compound  symmetry  case  method  remark  result  experiment
perovskite SrFeO3  -  spins antiparallel between neighbouring (001) planes  GGA-PBEsol  -  unit cell dimension a 3.800 Å; mass density 5.795 g cm⁻³; average nearest-neighbor distance ⟨d_NN⟩ 2.053 Å  SrFeO3 (perovskite, Pm-3m): a = 3.869 Å (cubic or pseudocubic perovskite cell), density 5.488 g/cm³ (from unit-cell volume)
trigonal Li2ZrN2  P-3m1  -  GGA-PBEsol  without LO-TO splitting  maximum zone-center phonon frequency (no LO-TO splitting) 628 1/cm  -
orthorhombic BaSnZr2O6  Pmm2  -  GGA-PBEsol  -  electron effective mass m* 0.79 mₑ  -
trigonal ordered In0.5Ga0.5Sb  P3m1  (10-10) biaxial strain, ε = -1%  PET-MAD-S 1.6 (machine-learned potential)  without LO-TO splitting  maximum zone-center phonon frequency (no LO-TO splitting) 210 1/cm  -